{"formula": "trigonal Na₃InCl₆(0001) surface", "sg": "P3̄1c", "case": "12.4 Å film", "xc": "PBEsol", "CBM depth below vacuum [eV]": 4.4}
{"formula": "monoclinic lead mercury sulfide Pb₂HgS₃(010) surface", "sg": "C2/m", "case": "14.8 Å film", "xc": "r2SCAN", "CBM depth below vacuum [eV]": 4.2}
{"formula": "orthorhombic SbAsTe₃", "sg": "Pnma", "case": "freestanding sheet, 2 layers", "xc": "sX-LDA", "CBM depth below vacuum [eV]": 4.3}
{"formula": "monoclinic InGa₅Se₂S₄", "sg": "Cm", "case": "freestanding sheet, 1 layer", "xc": "HSE12", "remark": "doubtful", "CBM depth below vacuum [eV]": 3.6}